Calculated properties

Q: What does DFT (PBE) give for hcp Ti (remark: doubtful: the average over energy may be far from the value at the Fermi level itself, and can even change the other way)?
A: The D(E) averaged from about 0.4 eV below to about 0.4 eV above EF is 1.262 states/eV per atom.

Q: What does PW91 give for NbW in P4/nmm (2 + 2 superlattice)?
A: The D(E) averaged from about 0.4 eV below to about 0.4 eV above EF is 0.647 states/eV per atom.

Q: What does DFT (r2SCAN) give for CrW2NbAsP in Pm (m/n superlattice, m = 2, n = 2)?
A: The D(E) averaged from about 0.4 eV below to about 0.4 eV above EF is 0.487 states/eV per atom.

Q: What does DFT (PBE) give for CoFe2Mn in Pmmm?
A: The D(E) averaged from about 0.4 eV below to about 0.4 eV above EF is 0.986 states/eV per atom, the electron spin polarization in an energy window around EF is 40.01 % and the largest on-site spin moment is 2.581 μ_B.

Task: estimate the DFT (PBEsol) result for CoMnAs2P2 in P2/m (m/n superlattice, m = 1, n = 1).
Answer: D(E) averaged from about 0.4 eV below to about 0.4 eV above EF 0.422 states/eV per atom, electron spin polarization in an energy window around EF -39.13 % and largest on-site spin moment 0.580 μ_B

Task: estimate the DFT-LDA result for PbSiSn2 in R3m.
Answer: D(E) averaged from about 0.4 eV below to about 0.4 eV above EF 0.174 states/eV per atom

Task: estimate the DFT (r2SCAN) result for MoZrN2 in P-6m2.
Answer: D(E) averaged from about 0.4 eV below to about 0.4 eV above EF 0.395 states/eV per atom

Q: What does DFT (PBEsol) give for Ni2Co4FeMn in P3m1 (m/n superlattice, m = 1, n = 1)?
A: The D(E) averaged from about 0.4 eV below to about 0.4 eV above EF is 1.224 states/eV per atom, the electron spin polarization in an energy window around EF is -21.89 % and the largest on-site spin moment is 2.235 μ_B.

Task: estimate the DFT (PBEsol) result for Zr2Sn2S4SeTe3 in Pm (2 + 2 superlattice).
Answer: D(E) averaged from about 0.4 eV below to about 0.4 eV above EF 0.269 states/eV per atom

Q: What does DFT (r2SCAN) give for MnP-type PdGe in Pnma?
A: The D(E) averaged from about 0.4 eV below to about 0.4 eV above EF is 0.274 states/eV per atom.

Q: What does LAK give for Al4Cu2NbTi in P-4m2?
A: The D(E) averaged from about 0.4 eV below to about 0.4 eV above EF is 0.708 states/eV per atom.

Q: What does DFT (PBE) give for PbAg in P4/mmm (m/n superlattice, m = 1, n = 1)?
A: The D(E) averaged from about 0.4 eV below to about 0.4 eV above EF is 0.349 states/eV per atom, the free-carrier plasma energy averaged over all directions is 7.622 eV, the unscreened plasma energy in the basal plane is 7.580 eV, the bare c-axis plasma frequency ωp,c is 7.707 eV, the (ρλ)_avg over directions is 10.91 10⁻¹⁶ Ω m² and the (ρλ)_ab is 11.09 10⁻¹⁶ Ω m².